tetragonal ZrMgSc (I4mm) was studied in r2SCAN meta-GGA, where its compression modulus equals 60 GPa.

Within r2SCAN meta-GGA, hexagonal SnAl3IrY3Ge (P-6) is found to have a colour parameter L* of 75, an a* value of 0.00, a colour coordinate b* of 0.00 and a C* (CIELAB color) of 0.00.

Within r²SCAN shifted to the HSE06 gap, rhombohedral ZrSc3Ag3S8 (R-3m) is found to have a refractive index at 589 nm (E ⊥ c) of 3.04 and a refractive index along the c axis at 589 nm of 2.84.

monoclinic Rh6TaZr5 (C2/m) was studied in r2SCAN meta-GGA, where its PDOS(EF) of zirconium 4d orbitals per eV per atom of Zr equals 0.42, its PDOS(EF) of tantalum 5d orbitals per eV per atom of Ta equals 0.37 and its PDOS(EF) of rhodium 4d orbitals per eV per atom of Rh equals 0.25.